Simulation summary

- MoNbW2 (F-43m, #216): WC density of states within about 0.2 eV of the Fermi level 0.444 states/eV per atom, mean Fermi velocity 7.568 10⁵ m/s
- WMn2Ga (Fm-3m), (110) surface, 8.3 Å film: r2SCAN meta-GGA density of states within about 0.2 eV of the Fermi level 0.550 states/eV per atom, spin polarisation near the Fermi level 6.91 %, largest spin moment on one atom 3.741 μB
- Ca3Cu4Si2(0 1 0) (C2/m, #12), 8.0 Å thick film: optB86b-vdW density of states within about 0.2 eV of the Fermi level 0.630 states/eV per atom
- Al3RhRu3Ti(1 1 0) (P4mm, #99), 10.6 Å thick film: GGA-PBEsol density of states within about 0.2 eV of the Fermi level 0.816 states/eV per atom
- ordered Sr0.375Ca0.625(11-20) (R-3m, #166), 8.0 Å thick film: GGA-PBEsol (remark: doubtful) density of states within about 0.2 eV of the Fermi level 1.374 states/eV per atom
- WPd5Cu4 (P4/mmm), (101) surface, 11.0 Å film: r²SCAN+SOC density of states within about 0.2 eV of the Fermi level 0.594 states/eV per atom
- MgPtZr2, (110) film, ≈12 Å thick, Mg → Ca substitution at the outermost Mg sites: HSE06 hybrid DFT density of states within about 0.2 eV of the Fermi level 0.538 states/eV per atom
- Al5NiRh6(0 1 0) (Cmmm, #65), 12.6 Å thick film: HSE06 hybrid DFT density of states within about 0.2 eV of the Fermi level 0.213 states/eV per atom, spin polarisation near the Fermi level -4.52 %, largest spin moment on one atom 1.359 μB